Calculated properties

Crystal  System  Method  Remark  Thermodynamic charge transition level ε(+2/+1) above the valence-band maximum of bixbyite In<sub>2</sub>O<sub>3</sub> [eV]
O vacancy with one extra H atom near the interface between (001)-oriented bixbyite In<sub>2</sub>O<sub>3</sub> and an amorphous Al<sub>2</sub>O<sub>3</sub> overlayer  distance to interface 1: 4.7 Å, bixbyite In<sub>2</sub>O<sub>3</sub> side  r2SCAN meta-GGA  one site in one model; a metastable level in HSE06; the passivant doesn't stay bonded at the defect; the same calculation in HSE06 missed its lab check  0.63